DFT results

V2PtPdGa2 (P-6m2) / hybrid DFT (HSE06) (remark: not the ground state; doubtful: it includes the strain energy of another functional's geometry) / heat of formation -0.49 eV/atom
In2Cu2MgS5 (No. 9) / DFT (r2SCAN) / volumetric mass density 4.183 g/cm³ / average nearest-neighbor distance 2.354 Å / cell length a 6.785 Å / b-axis length 19.73 Å / unit-cell parameter c 6.784 Å / angle between the a and c axes of the conventional cell 108.8 deg